Simulation summary

A-type La2O3, Si incorporated on the La sublattice complexed with F incorporated on the O sublattice, charge state +1, total spin 1/2, O site with CN = 6 (avg. O–La 2.73 Å), point group ≈ C1 by HSE06 (remark: this charge is never the stable one; the cell is far too small for this state) -> net spin on all the F atoms 0.00 electrons, net spin on all the La atoms 0.55 electrons, net spin on all the O atoms 0.45 electrons, net spin on all the Si atoms 0.00 electrons
monoclinic HfO2 (P21/c), Ti on Hf's site next to interstitial F, charge -2, spin 1/2, about C1 symmetry by HSE06 -> net spin on all the F atoms 0.00 electrons, net spin on all the Hf atoms 0.02 electrons, net spin on all the O atoms 0.08 electrons, net spin on all the Ti atoms 0.90 electrons
Mg1 O1, Ti incorporated on the Mg sublattice complexed with F incorporated on the O sublattice, charge +1, spin 1, about C4v symmetry by DD-PBE0 on HSE06 geometries -> net spin on all the F atoms 0.05 electrons, net spin on all the Mg atoms 0.05 electrons, net spin on all the O atoms 0.20 electrons, net spin on all the Ti atoms 1.70 electrons
Si, interstitial F complexed with a Te substitutional, S = 1/2 center, net charge 0, symmetry ~C3v by r²SCAN on HSE06 geometries (remark: the cell is far too small for this state; sensitive to the k-mesh) -> net spin on all the F atoms 0.00 electrons, net spin on all the Si atoms 0.97 electrons, net spin on all the Te atoms 0.03 electrons
HfZrO4 (Pc), F on O's site next to F on O's site, polar orthorhombic phase, Hf and Zr in alternate (001) planes, charge -1, spin 1/2, on the O site with 1 Hf and 2 Zr at a mean 2.11 Å and the O site with 1 Hf and 2 Zr at a mean 2.11 Å, about C1 symmetry by r²SCAN on HSE06 geometries (remark: this charge is never the stable one) -> net spin on all the F atoms 0.10 electrons, net spin on all the Hf atoms 0.07 electrons, net spin on all the O atoms 0.21 electrons, net spin on all the Zr atoms 0.62 electrons
cubic Y2O3 (Ia-3), vacancy on the Y sublattice complexed with F incorporated on the O sublattice, charge state -1, total spin 1/2, Y site with CN = 6 (avg. Y–O 2.28 Å), point group ≈ C1 by DD-PBE0 on HSE06 geometries (remark: this charge is never the stable one) -> net spin on all the F atoms 0.00 electrons, net spin on all the O atoms 1.02 electrons, net spin on all the Y atoms -0.02 electrons